First-principles data

* quartz (SiO$_2$) (P3$_2$21), C replacing Si neighboring F replacing O, spin-polarized, total moment 0 μB at charge state +1 and 1 μB at charge state 0, not the lowest-energy structure but a metastable one at charge state 0: DD-r2SCAN (remark: such values missed their lab check) vertical photoluminescence energy for electron capture at charge +1 1.68 eV, Franck-Condon photoionization energy for electron release from charge 0 6.65 eV, vertical PL energy, valence band hole captured by the defect at q = 0 3.93 eV, vertical photoionisation energy for hole release from charge state +1 8.90 eV
* beta-Ga$_2$O$_3$, Ga monovacancy, charge +1, spin 1, on the Ga site with 4 O at a mean 1.84 Å, about C1 symmetry, nucleus: O with 1 O at 1.31 Å and 1 Ga at 2.17 Å, 6.62 Å from the atom with the most spin: r2SCAN on HSE06 geometries (remark: a lower, rearranged state exists; the state is in doubt) ¹⁷O nuclear quadrupole coupling e²Qq/h 15.5 MHz, Voronoi atomic spin population ρ 0.561 electrons
* hexagonal BN, Al replacing B neighboring O replacing N, at the measured lattice, charge 0, spin 1/2, about Cs symmetry, nucleus: O with 2 B at 1.43 Å and 1 Al at 1.88 Å, part of the defect, 3.26 Å from the atom with the most spin: r2SCAN on HSE06 geometries ¹⁷O nuclear quadrupole coupling e²Qq/h -5.17 MHz, Voronoi atomic spin population ρ 0.056 electrons
* alpha-SnO (P4/nmm), F replacing O neighboring a H interstitial defect, charge 0, C2 symmetry, nearly C2v: r²SCAN mean H–Sn distance (defect H to 2 Sn neighbours) 1.931 Å, mean F–Sn distance (defect F to 2 Sn neighbours) 2.148 Å, total spin magnetic moment 0 μ_B
* orthorhombic Ni$_2$Si (Pnma), vacancy-mediated migration of Cu, at a Ni lattice site with a paired Ni vacancy, cell axes ordered b < a < c, rich limits bounded by the pure elements or by spontaneously forming vacancies, no competing compounds included: RPBE on r2SCAN geometries (remark: the same calculation in r2SCAN missed its lab check; diffusion in real samples may be far faster) E$_a$ for diffusion, equilibrium c$_v$, Ni-rich 2.11 eV, E$_a$ for diffusion, equilibrium c$_v$, Si-rich 1.34 eV
* 4H-SiC (P63mc), F on C's site next to vanadium (V, which isn't a vacancy) on Si's site, 4H polytype, charge +3, spin 1/2, on the quasi-cubic site of C and the quasi-cubic site of Si, about C1 symmetry, nucleus: Si with 4 C at 1.85 to 1.95 Å and 1 V at 2.58 Å, 2.58 Å from the atom with the most spin: PBEsol on HSE06 geometries Voronoi atomic spin population ρ 0.010 electrons
* BP (F-43m) with Se on 6.25% of the P sites (2.7×10²¹ cm⁻³), periodic array of neutral dopants, at the undoped r2SCAN lattice, no spin-orbit coupling: r²SCAN (remark: not checked against measurements) free-electron count per dopant 1
* amorphous oxide with a metal composition of In:Ga:Zn = 2:3:1, Ga atom (bonded to 6 O at 1.92 to 2.09 Å), no defects, quench #4: r²SCAN (remark: such values missed their lab check; a learned potential made the glass) C_Q(⁷¹Ga) -11.2 MHz, quadrupole asymmetry parameter η 0.61
* InAlP2 (P-4m2), Ir on In's site: r2SCAN with HSE06 band edges (remark: spin-orbit coupling matters here, and is left out; less sure for a partly filled d or f shell) ε(+/0) − E$_v$ 0.83 eV, E$_c$ − ε(+/0) 1.44 eV, ε(0/−) − E$_v$ 1.38 eV, E$_c$ − ε(0/−) 0.88 eV
* decomposition of surface-bound Al(C₂H₅)Cl₂ to surface-bound AlCl₂ and C₂H₅ on aluminum-terminated NiAl(100): rev-vdW-DF2 TS Al···C distance (bond cleavage) 2.43 Å, absolute value of the transition-state imaginary frequency, frozen slab 40 cm^-1, Bader charge on the adsorbate in the transition state (net) -1.44 e, change in forward activation energy on including zero-point energy -0.03 eV
* the gas-phase silylation VCl4 + SiHCl3 → V(SiCl3)Cl3 + HCl: transition-state theory with Eckart tunneling on PW6B95-D3(BJ)//ωB97X-D3(BJ) (remark: not checked against measurements; spin-contaminated) common logarithm of the high-pressure limiting rate coefficient in cm³ molecule⁻¹ s⁻¹ at 100 °C -37.6, common logarithm of the high-pressure limiting rate coefficient in cm³ molecule⁻¹ s⁻¹ at 200 °C -32.6, common logarithm of the high-pressure limiting rate coefficient in cm³ molecule⁻¹ s⁻¹ at 300 °C -29.4, common logarithm of the high-pressure limiting rate coefficient in cm³ molecule⁻¹ s⁻¹ at 400 °C -27.0
* amorphous In-Ga-O with In:Ga = 1:5, O atom (bonded to 1 In and 2 Ga; 3.22 Å from the defect) at interstitial H (charge +1; as a hydroxyl; nearest metals Ga at 2.4 Å, Ga at 2.5 Å, Ga at 2.6 Å, In at 2.8 Å and Ga at 2.8 Å): LAK on r2SCAN geometries (remark: such values missed their lab check; a learned potential made the glass) ¹⁷O C_Q 4.90 MHz
* alpha-Al$_2$O$_3$, C replacing Al neighboring Ca replacing Al, charge -3, spin 1/2, about C1 symmetry, nucleus: O with 1 C at 1.46 Å and 3 Al at 1.88 to 2.07 Å, 1.46 Å from the atom with the most spin: HSE integrated p spin density inside the atomic PAW sphere 0.026 electrons
* entrance-channel complex of the gas-phase AlF$_3$ + SiCl(CH$_3$)$_3$ → AlClF$_2$ + SiF(CH$_3$)$_3$ exchange reaction, spin multiplicity 1: ωB97X-D3(BJ) interatomic distance R(Al-F) for the bond cleaved during the reaction 1.66 Å, Mayer bond order for the aluminum–fluorine bond that undergoes cleavage in the reaction 1.01, interatomic distance R(Si-Cl) for the bond cleaved during the reaction 2.17 Å, Mayer bond order for the silicon–chlorine bond that undergoes cleavage in the reaction 0.80, distance between the Al and Cl atoms that become bonded in the reaction 2.34 Å, Mayer bond order (MBO) of the Al–Cl bond created during the reaction 0.54
* amorphous In-Zn-O with In:Zn = 5:1, no defects, quench #6: HSE06 ΔSCF on r2SCAN geometries (remark: such values missed their lab check; a learned potential made the glass) shift in the average binding-energy separation (O 1s minus In 3d) with respect to crystalline In$_2$O$_3$ -0.20 eV, shift in the average binding-energy separation (O 1s minus Zn 2p) with respect to crystalline ZnO -0.50 eV
* the reaction TiF4* → TiF3* + F* on Si-terminated C54-TiSi2(111) precovered with 17.6 H per nm², 1.36 nm² cell: harmonic transition-state theory on optB88-vdW//rev-vdW-DF2 (remark: the same calculation in rev-vdW-DF2 missed its lab check on clean surfaces' barriers; the surface itself rearranges; the layer has a lower arrangement that the search missed; the layer rearranges into a higher form than its reference, and a lower one may exist; the search may have missed a lower arrangement of the layer; may include a further rebuilding of the surface; may be too fast, as any rise to the separated fragments isn't counted) log10(k$_f$/s⁻¹) at 200 °C 1.4, log10(k$_f$/s⁻¹) at 300 °C 3.1, log10(k$_f$/s⁻¹) at 400 °C 4.3
* H$_2$ adsorbed on Mo(321) with a precoverage of 3.0 (CH$_3$)$_3$CN nm⁻², surface cell area 1.67 nm²: rev-vdW-DF2 (remark: the layer rearranges into a higher form than its reference, and a lower one may exist; an adsorbed state may be short-lived; it may split as it lands; the layer has a lower arrangement that the search missed; the search may have missed a lower arrangement of the layer) adsorbate net charge from Bader charge analysis -0.21 e, work function change upon adsorption, ΔΦ -0.05 eV, highest-frequency harmonic mode of the adsorbate 2218 cm^-1
* m-HfO$_2$, C replacing O neighboring Lu replacing Hf, charge 0, spin 1/2, on the O site with 3 Hf at a mean 2.08 Å, about C1 symmetry, nucleus: Hf with 7 O at 2.04 to 2.24 Å, 3.14 Å from the atom with the most spin: r2SCAN on HSE06 geometries (remark: the isotropic part lacks core polarization) Hf-177 isotropic HFCC 24.7 MHz, axial part (A∥ − A$_{iso}$)/2 of the ¹⁷⁷Hf hyperfine tensor 1.58 MHz
* bare ruthenium (0001) substrate, band of the symmetric Ru-Si stretch of SiH bonded to three Ru (one mode per cell) at the reacting site after the step SiH3(NiPr2) → SiH3* + NiPr2*, cell area 1.0 nm²: rev-vdW-DF2 (remark: such values missed their lab check in r2SCAN+rVV10; the product may have lower forms) harmonic wavenumber 396 cm^-1
* amorphous In-Zn-O with In:Zn = 1:1, O atom (bonded to 3 In and 1 Zn; 3.42 Å from the defect) at an O vacancy with one H 4.6 Å away (charge -1; as H on metal; the missing O was bonded to 3 In and 1 Zn; the metals nearest to the vacant site are In at 1.7 Å, In at 2.3 Å, In at 2.5 Å, In at 2.5 Å and Zn at 3.5 Å): r²SCAN (remark: not checked against measurements; a learned potential made the glass; it may ionize in a larger cell; metals trap two of the electrons, and in HSE06 such forms are almost never as stable as charge +1; without the cell's charged background, about 0.2 eV higher per unit of positive charge; with the core hole its sign may differ) O 1s BE shift (initial state only) vs. mean O BE of the defect-free film 0.29 eV, initial-state O 1s core-level binding energy shift relative to the same atom in the defect-free structure 0.07 eV
* 2H-MoTe2 (P63/mmc), interstitial H: DD-RSH-CAM (remark: this method missed its lab check) ε(+/0) − E$_v$ 0.72 eV, E$_c$ − ε(+/0) 0.42 eV
* cubic W (Pm$\bar{3}$n), A15 phase, under uniaxial tensile stress along [111]: r²SCAN true axial stress σ$_t$ under 1% tensile strain 2.86 GPa, true axial stress σ$_t$ under 2.5% tensile strain 6.92 GPa, true axial stress σ$_t$ under 5% tensile strain 13.1 GPa, true axial stress σ$_t$ under 7.5% tensile strain 18.6 GPa, true axial stress σ$_t$ under 10% tensile strain 23.3 GPa, true axial stress σ$_t$ under 12.5% tensile strain 27.4 GPa
* rock salt MgO, B replacing Mg neighboring Li replacing Mg, charge -1, spin 1/2, about Cs symmetry, nucleus: O with 5 Mg at 1.96 to 2.05 Å, 2.8 Å from the atom with the most spin, mean of 2 alike: PBEsol on HSE06 geometries isotropic ¹⁷O hyperfine constant A$_{iso}$ -44.8 MHz, axial component of the ¹⁷O hyperfine tensor, (A∥ − A$_{iso}$)/2 -3.54 MHz, ¹⁷O nuclear quadrupole coupling e²Qq/h 1.32 MHz, Voronoi atomic spin population ρ 0.036 electrons
* amorphous In-Ga-Zn oxide (In:Ga:Zn = 1:1:4), Ga atom (bonded to 4 O at 1.84 to 1.88 Å) (the lower in coupling of 2 such), defect-free, quenched sample 6: HSE06 on r2SCAN geometries (remark: such values missed their lab check; a learned potential made the glass) C_Q(⁷¹Ga) 10.3 MHz